First-principles data

We ran HSE on the point defect Geᵢ in cubic inverse perovskite Ca₃GeO (remark: further charges may be stable) and found that its transition level above valence band (-1/-2) is 0.10 eV and its transition level below conduction band (-1/-2) is 0.39 eV.
When the point defect V_Rh in SnRhS [P2₁/c] is calculated with HSE, the transition level above valence band (+1/0) is 0.13 eV and the transition level below conduction band (+1/0) is 0.43 eV.
When the point defect Teᵢ in Be₂TeSe [I-42d] is calculated with HSE, the transition level above valence band (+2/0) is 0.22 eV, the transition level below conduction band (+2/0) is 2.73 eV, the transition level above valence band (0/-2) is 2.68 eV and the transition level below conduction band (0/-2) is 0.28 eV.
When the point defect V_Se in ScAgSe₂ [P-3m1] is calculated with HSE (remark: further charges may be stable), the transition level above valence band (+2/0) is 0.57 eV and the transition level below conduction band (+2/0) is 0.95 eV.
We ran DD-RSH-CAM on the point defect Cr_Sn in wurtz-kesterite SnCdAg₂S₄ and found that its transition level above valence band (0/-1) is 0.88 eV and its transition level below conduction band (0/-1) is 1.19 eV.
When the point defect Pᵢ in Ca₄GeP₄ [P4₂/nmc] is calculated with HSE, the transition level above valence band (+1/0) is 0.78 eV and the transition level below conduction band (+1/0) is 0.03 eV.
When the point defect Si_Al in Al₂Cu₂Te₃S [C2] is calculated with DD-RSH-CAM, the transition level above valence band (+1/0) is 1.70 eV, the transition level below conduction band (+1/0) is 0.77 eV, the transition level above valence band (0/-1) is 1.83 eV and the transition level below conduction band (0/-1) is 0.64 eV.
We ran DD-RSH-CAM on the point defect Ba_Ge in zinc-blende GeSi [F-43m] and found that its transition level above valence band (0/-1) is 0.37 eV and its transition level below conduction band (0/-1) is 0.64 eV.
We ran r²SCAN with HSE06 band edges on the point defect Bᵢ in rutile titanium(IV) oxide [P4₂/mnm] (remark: further charges may be stable) and found that its transition level above valence band (+3/+2) is 3.27 eV and its transition level below conduction band (+3/+2) is 0.12 eV.
We ran r²SCAN with HSE06 band edges on a vanadium-on-aluminum substitution in low carnegieite (AlNaSiO₄) (Wyckoff position 4a (0.22, 0.55, -0.0)) and found that its transition level above valence band (+2/+1) is 1.74 eV, its transition level below conduction band (+2/+1) is 4.78 eV, its transition level above valence band (+1/0) is 3.31 eV, its transition level below conduction band (+1/0) is 3.21 eV, its transition level above valence band (0/-1) is 6.23 eV and its transition level below conduction band (0/-1) is 0.29 eV.
When the point defect Cr_Zn in BaZn₂As₂O₈ [P2₁/c] (4e Wyckoff site, (x, y, z) = (0.08, 0.69, 0.06)) is calculated with r²SCAN with HSE06 band edges (remark: further charges may be stable), the transition level above valence band (+3/+2) is 0.11 eV.
We ran r²SCAN with HSE06 band edges on the point defect C_O in barium disilicate [Pnma] (4c site (0.34, 0.25, 0.04)) (remark: further charges may be stable) and found that its transition level above valence band (+2/0) is 0.96 eV.
We ran HSE on the point defect Ptᵢ in a-ZrO (atomic ratio Zr:O = 33.3:66.7) (mean value for the sites sampled) (remark: this method failed its lab check; a learned potential made the glass) and found that its transition level above valence band (+2/0) is 2.85 eV and its transition level below conduction band (+2/0) is 2.36 eV.
When the Cl_O-Hf_Al complex in alpha-aluminum(III) oxide is calculated with HSE, the transition level above valence band (+2/+1) is 6.02 eV and the transition level below conduction band (+2/+1) is 2.09 eV.
We ran r²SCAN with HSE06 band edges on Cr on Nb's site in Bi7Nb3O18 [P1] (site 1a at 0.83 0.64 0.79) and found that its transition level above valence band (0/-1) is 1.41 eV, its transition level below conduction band (0/-1) is 1.85 eV, its transition level above valence band (-1/-2) is 1.61 eV and its transition level below conduction band (-1/-2) is 1.64 eV.
We ran HSE on the point defect V_Si in SnBe₂SiAs₄ [I-4] (remark: further charges may be stable) and found that its transition level above valence band (+1/0) is 0.05 eV and its transition level below conduction band (+1/0) is 1.26 eV.
When the point defect Rhᵢ in perovskite lanthanum rhodium oxide is calculated with HSE, the transition level above valence band (0/-1) is 2.09 eV and the transition level below conduction band (0/-1) is 0.04 eV.
We ran HSE on the point defect Ru_Al in a-AlN (atomic ratio Al:N = 50:50) (mean value for the sites sampled) (remark: this method failed its lab check in oxides; a learned potential made the glass) and found that its transition level above valence band (+3/+2) is 0.15 eV, its transition level below conduction band (+3/+2) is 3.37 eV, its transition level above valence band (+3/+1) is 0.25 eV and its transition level below conduction band (+3/+1) is 3.26 eV.
We ran DD-RSH-CAM on Sb vacancy in InAlSb2 [R3m] (site 3a at 0 0 0.62) (remark: further charges may be stable) and found that its transition level above valence band (-2/-3) is 1.09 eV and its transition level below conduction band (-2/-3) is 0.14 eV.
When Mo on As's site in SrAs2O6 [P-31m] is calculated with r²SCAN with HSE06 band edges, the transition level above valence band (0/-1) is 4.79 eV and the transition level below conduction band (0/-1) is 0.81 eV.
We ran DD-RSH-CAM on Sb vacancy in La3SbO3 [C2/m] and found that its transition level above valence band (+3/+2) is 0.04 eV and its transition level below conduction band (+3/+2) is 1.37 eV.
We ran HSE on the point defect V_Ca in SnCaSr [Pnma] (remark: further charges may be stable) and found that its transition level above valence band (+3/-1) is 0.03 eV, its transition level below conduction band (+3/-1) is 0.64 eV, its transition level above valence band (-1/-2) is 0.05 eV and its transition level below conduction band (-1/-2) is 0.62 eV.
We ran r²SCAN with HSE06 band edges on the point defect La_Ba in 2H-barium nickel trioxide [P6₃/mmc] (remark: further charges may be stable) and found that its transition level above valence band (+1/0) is 2.41 eV and its transition level below conduction band (+1/0) is 0.84 eV.
When the point defect V_Hf in CdI2-type hafnium(IV) selenide is calculated with HSE, the transition level above valence band (+2/0) is 0.18 eV, the transition level below conduction band (+2/0) is 1.00 eV, the transition level above valence band (0/-2) is 0.64 eV and the transition level below conduction band (0/-2) is 0.53 eV.